Computed values

Co at the coherent interface of Rh(111) with Ru(0001) (one solute atom per 0.75 nm², matched at 1:1 surface cells, rotated by 0°, Ru strained by -0.6% and -0.6%) was studied in r2SCAN (remark: not checked against measurements; an idealized interface, with no sites tried inside the Ru), where its lowest segregation energy, referenced to a substitutional site in bulk Rh (negative values favour segregation) equals 0.03 eV.

Ge impurity at the Σ5 (210)[001] symmetric tilt grain boundary in face-centered cubic Rh (ground-state interstitial site, Γ = 1/0.81 atoms/nm²) was studied in r2SCAN (remark: this method missed its lab check), where its energy of the segregated solute minus that of the solute on a substitutional site in bulk Rh equals -0.27 eV.

Within r2SCAN, rhenium at the coincidence-lattice interface of rhodium (111) with the titanium-terminated (111) face of TiN (substituting on the most open Rh site, one solute atom per 1.00 nm², matched at 16:13 surface cells, rotated by 13.9°, TiN strained by -0.4% and -0.4%) (remark: not checked against measurements; an idealized interface, with no sites tried inside the TiN) is found to have an energy of the segregated solute minus that of the solute on a substitutional site in bulk Rh of 0.89 eV.

Zr at the coincidence interface of Rh(111) with O-terminated α-quartz SiO2(0001) (one solute atom per 0.81 nm², matched at 13:4 surface cells, rotated by 13.9°, SiO2 strained by -1.5% and -1.5%) was studied in r2SCAN (remark: not checked against measurements; an idealized interface, with no sites tried inside the SiO2), where its lowest segregation energy, referenced to a substitutional site in bulk Rh (negative values favour segregation) equals -3.61 eV.

Within r2SCAN, Ta at the coincidence interface of Rh(111) with bcc Ta(110) (A = 0.75 nm² per solute, coincidence lattice of 6:5 surface meshes, azimuthal rotation 19.5°, Ta strained by -0.4% and -2.4%) (remark: not checked against measurements; an idealized interface, with no sites tried inside the Ta) is found to have a lowest segregation energy, referenced to a substitutional site in bulk Rh (negative values favour segregation) of 0.07 eV.

copper at the coincidence-lattice interface of rhodium (111) with the nitrogen-terminated (0001) face of WC-type TaN (interfacial solute density of one atom per 1.00 nm², 16:13 surface cells in coincidence at 13.9°, TaN side strained by 1.5% and 1.5%) was studied in PBEsol (remark: not checked against measurements; an idealized interface, with no sites tried inside the TaN), where its lowest segregation energy, referenced to a substitutional site in bulk Rh (negative values favour segregation) equals -0.56 eV.